Simulation summary

| compound | case | method | remark | bond length N-H (q = +2) [Å] | harmonic ν(N-H) at charge state +2 [cm-1] | fundamental N-H stretch frequency (anharmonic), charge state +2 [cm-1] | harmonic N–D stretching frequency, charge state +2 [cm-1] | N-D stretch frequency including anharmonicity, defect charge +2 [cm-1] |
|---|---|---|---|---|---|---|---|---|
| C on Ga's site with added H near the interface of Si3N4 on the polar faces of GaN | Ga-face GaN(0001)/Si3N4, interface no. 1, 3.7 Å on the GaN side | r²SCAN | one site in one model; the passivant doesn't stay bonded at the defect; this method missed its lab check | 1.020 | 3443 | 3294 | 2516 | 2436 |